formula & space group & case & functional & remark & result \\
\hline
rhombohedral Cu$_{37}$Ga$_{9}$Si$_{6}$ & R3m & wavelength: 633, thickness: 10 & r2SCAN & - & yellowness b* 4; chroma C* 4; share of sunlight that a flat surface absorbs 30 %; transmittance of daylight through a film 10 nm thick 18 %; width of the hyperbolic range of photon energy 0.00 eV; contrast of the reflectance between polarisations at 633 nm 1 points \\
trigonal HgMoAsPSe$_{2}$ & P3m1 & - & an optimally tuned hybrid (PBE-based) & - & tuned share of exact exchange at short range 37.4 %; spread of the Wannier function that it's tuned on 4.85 Å² \\
rhombohedral Rb$_{3}$KBa$_{4}$Ti$_{4}$Nb$_{4}$O$_{24}$ & R3m & - & r2SCAN & - & volume 13.3 Å³ per atom \\
CdSb2 & Pna21 & temperature: 900, bands: hse06, carriers: electrons, doping: 19 & r2SCAN's bands fitted to HSE06's (with spin-orbit coupling) & - & band gap of the bands used, in HSE06 with spin-orbit coupling 1.13 eV \\
cubic TiTaRe$_{2}$ & Fm$\bar{3}$m & (311) surface plane & r2SCAN & - & surface energy 3.60 J/m² \\
orthorhombic BaLaTi$_{2}$O$_{5}$N & Pmc2$_{1}$ & - & Meep, on r2SCAN with the gap of HSE06 & - & wire-grid extinction ratio at 193 nm 33.3 dB; wire-grid transmittance at 193 nm 28 % \\
tetragonal CuPdO$_{2}$ & I4$_{1}$22 & - & r2SCAN+U & - & density 7.22 g/cm³; energy above competing phases -34 meV/atom \\
alpha-PbO2-type MgF$_{2}$ & - & (010) surface plane & r2SCAN & - & surface energy 0.89 J/m² \\
tetragonal Li$_{3}$TaTe$_{4}$ & I$\bar{4}$2m & temperature: 300, mass of: Li, mass: 63.5 & Boltzmann equation in r2SCAN, with Li's mass set to 63.5 & - & share of the lattice thermal conductivity that is tunnelling between modes at 300 K by the Boltzmann equation in r2SCAN, with one element's mass changed 10.61 %; share of the heat-carrying phonons' scattering that is by four-phonon collisions at 300 K by the Boltzmann equation in r2SCAN, with one element's mass changed 34.2 %; free path beyond which half of the heat is carried at 300 K by the Boltzmann equation in r2SCAN, with one element's mass changed 20.8 nm; lattice thermal conductivity along a at 300 K by the Boltzmann equation in r2SCAN, with one element's mass changed 0.80 W/(m K); lattice thermal conductivity along b at 300 K by the Boltzmann equation in r2SCAN, with one element's mass changed 0.80 W/(m K); lattice thermal conductivity along c at 300 K by the Boltzmann equation in r2SCAN, with one element's mass changed 0.68 W/(m K) \\
tetragonal FeF$_{5}$ & I4/m & - & r2SCAN+U & the magnetic order is undecided & net moment 0.61 μB per atom \\
monoclinic Zr$_{4}$S$_{5}$ & C2/m & - & r2SCAN & - & least plasma energy over polarisations 0.90 eV; ratio of the second-greatest to the greatest of the three principal plasma energies 0.38; share of sunlight that a flat surface absorbs 41 %; transmittance of daylight through a film 10 nm thick 32 %; plasmonic quality −ε1/ε2 at 633 nm 0.65; reflectance at 633 nm 69 % \\
orthorhombic CaIrAl & Pnma & - & r2SCAN & - & volume 19.2 Å³ per atom \\